1. Ca2CoReO6 [P21/c]: r2SCAN+U average phonon frequency 330 cm^-1, Debye temperature Θ_D based on the mean phonon frequency ⟨ω⟩ 633 K, largest gap in the vibrational density of states (VDOS) 22 cm^-1, zero-point energy 61.4 meV/atom, specific heat c_v at 298 K 0.470 J/g·K
2. Suzuki-type Li6MgCl8: r2SCAN average vibrational frequency of the lithium atoms 233 cm^-1, average vibrational frequency of the magnesium atoms 252 cm^-1, average vibrational frequency of the chlorine atoms 157 cm^-1
3. Cu2MoO5 [C2/m]: r2SCAN average vibrational frequency of the copper atoms 189 cm^-1, average vibrational frequency of the molybdenum atoms 288 cm^-1, average vibrational frequency of the oxygen atoms 431 cm^-1
4. InPSe2S2 [P1]: r2SCAN+rVV10 average vibrational frequency of the indium atoms 119 cm^-1, average vibrational frequency of the phosphorus atoms 390 cm^-1, average vibrational frequency of the selenium atoms 140 cm^-1, average vibrational frequency of the sulfur atoms 244 cm^-1